Simulation summary

At the optB88-vdW//rev-vdW-DF2 level, the reaction Ni(iPr-dad)2* → Ni(iPr-dad)* + iPr-dad* on Ni/Si-terminated NiSi(010) (axes b < a < c) (iPr-dad: 1,4-diisopropyl-1,4-diazabutadiene) (remark: this method puts whole depositions too far uphill; the surface itself rearranges) shows a reaction energy E$_{rxn}$, non-interacting separate adsorbates of -2.43 eV.
At the harmonic transition-state theory on RPBE//rev-vdW-DF2 level, adsorbed Si$_3$H$_8$ reacting with adsorbed Cl to give adsorbed SiH$_3$SiH$_2$SiH$_2$ plus adsorbed HCl on the Si-terminated (111) surface of CoSi$_2$ precovered with 9.0 Cl per nm² (supercell area of 1.12 nm²) (remark: the surface itself rearranges; the layer rearranges into a higher form than its reference, and a lower one may exist; the barrier may be too high, as the path starts above the reactants' lowest state; may include a further rebuilding of the surface; a lower path may have been missed; only an estimate, as no saddle converged) shows a log10 of the site-normalized forward rate constant in s⁻¹ at unit coverages, 200 °C of -37.8, a log10 of the site-normalized forward rate constant in s⁻¹ at unit coverages, 300 °C of -29.2, a log10 of the site-normalized forward rate constant in s⁻¹ at unit coverages, 400 °C of -23.2 and a lg(k$_{rev}$/s⁻¹) at 300 °C, site-normalised, unit coverages of -18.0.
At the TASK level, a Ga vacancy near the interface of SiO2 on the polar faces of GaN (3.3 Å into the GaN from interface 1, the Ga face, (0001), of GaN against SiO2, at a site bonded to 4 N) (remark: one site in one model; a metastable level in HSE06; the defect moves or rebonds away from this site; the same calculation in HSE06 missed its lab check) shows a (+3/0) charge transition level above the VBM of GaN of 0.27 eV.
At the PBEsol on HSE06 geometries level, As on Si's site next to Mg on Si's site in 4H-SiC (P63mc) (4H polytype, charge +1, spin 1, on the hexagonal site of Si and the quasi-cubic site of Si, about Cs symmetry, nucleus: Si with 4 C at 1.85 to 1.88 Å, 1.85 Å from the atom with the most spin, mean of 2 alike) (remark: the isotropic part lacks core polarization) shows a ²⁹Si isotropic hyperfine coupling constant of 8.27 MHz and an axial spin-dipolar term b of the ²⁹Si A-tensor (A∥ = a$_{iso}$ + 2b) of -0.36 MHz.